Simulation summary

Calculations on the Fe-Pt-Co compound Fe₂Pt₃Co₃ in Cmmm (20 GPa) with PBE yield a net magnetic moment μ of 1.41 Bohr magnetons per atom.

With PET-MAD-S 1.6 (machine-learned potential), we obtain for Tl₃GeF₇ in P4/mbm (+0.8% isotropic strain within the (001) plane) a volume of 17.2 Å³/atom.